| crystal | symmetry | system | experiment | method | remark | result |
|---|---|---|---|---|---|---|
| W₂CTa | #166 | Bi dopant on a Ta site (Bi_Ta), 1 in 7 | - | r2SCAN | - | lattice constant a 3.039 Å; lattice constant c 21.20 Å; mean distance from the doped site to its 12 nearest neighbours 3.009 Å; change in volume per atom 0.693 % |
| Al₂Zn₃Pt₃ | #6 | - | - | r2SCAN | - | lattice constant a 5.327 Å; lattice constant b 4.085 Å; lattice constant c 5.330 Å |
| Mo2S3Se | P3m1 | P substituting for Se, 1 in 4 | - | rev-vdW-DF2 | - | lattice constant a 3.205 Å; lattice constant c 12.27 Å; mean distance from the doped site to its 3 nearest neighbours 2.416 Å; change in volume per atom -1.478 % |
| ordered KO₃Br₀.₅Cl₀.₅ | #160 | - | - | r2SCAN | - | lattice constant a 5.864 Å; lattice constant c 16.77 Å |
| TaW2Si6 | C2/m | Mn substituting for W, 1 in 6 | - | PBE | - | lattice constant a 8.567 Å; lattice constant b 3.219 Å; lattice constant c 9.744 Å; mean distance from the doped site to its 10 nearest neighbours 2.596 Å; change in volume per atom -1.415 % |
| Cu2In2S3Se | C2 | Hg substituting for In, 25% Hg | - | PBEsol | - | lattice constant a 12.43 Å; lattice constant b 5.555 Å; lattice constant c 5.550 Å; mean distance from the doped site to its 4 nearest neighbours 2.555 Å; change in volume per atom -0.242 % |
| ordered W₀.₅Mo₀.₅ | #65 | Nb dopant on a Mo site (Nb_Mo), 12.5% Nb | - | PBEsol | - | lattice constant a 3.149 Å; lattice constant b 4.450 Å; lattice constant c 4.452 Å; mean distance from the doped site to its 8 nearest neighbours 2.738 Å; change in volume per atom 0.680 % |
| Sr2HfZrO6 | I4/m | K substituting for Sr, 1 in 8 | - | PBE | - | lattice constant a 5.820 Å; lattice constant c 8.353 Å; mean distance from the doped site to its 8 nearest neighbours 2.916 Å; change in volume per atom 0.667 % |
| L12 Pt3Pb | Pm-3m | Sb substituting for Pb, 1 in 8 | - | PBEsol | - | lattice constant a 4.063 Å; mean distance from the doped site to its 12 nearest neighbours 2.842 Å; change in volume per atom -0.371 % |
| ordered Ge₀.₇₅Si₀.₂₅ | #166 | - | - | PBE | - | lattice constant a 4.016 Å; lattice constant c 39.32 Å |
| WN | P63mc | - | WN (hexagonal, P-6m2): density 15940 kg/m³ | PBEsol | - | lattice constant a 2.889 Å; lattice constant c 6.416 Å; density 14.17 g/cm³; mean distance to the nearest neighbour 1.991 Å; shortest distance between two atoms 1.991 Å |
| ordered CuIn₀.₅Ga₀.₅O₂ | #12 | - | - | r2SCAN | - | lattice constant a 11.62 Å; lattice constant b 3.127 Å; lattice constant c 5.465 Å |
| NiCO₃ | #167 | - | a = 4.598, c = 14.723 Å (calcite type, 299 K, X-ray diffraction) | PBE | not the ground state | lattice constant a 4.639 Å; lattice constant c 14.86 Å |
| Cu₃AuOS | #160 | Se dopant on a S site (Se_S), 1 in 4 | - | PBE | - | lattice constant a 6.620 Å; lattice constant c 8.518 Å; mean distance from the doped site to its 4 nearest neighbours 2.294 Å; change in volume per atom 2.121 % |
| MgCdGa2Al2O8 | Imm2 | - | - | r2SCAN | - | lattice constant a 5.856 Å; lattice constant b 5.978 Å; lattice constant c 8.393 Å |
| ScAlN2 | P3m1 | - | - | PBE | - | lattice constant a 3.341 Å; lattice constant c 5.198 Å; density 3.304 g/cm³; mean distance to the nearest neighbour 1.953 Å; shortest distance between two atoms 1.894 Å |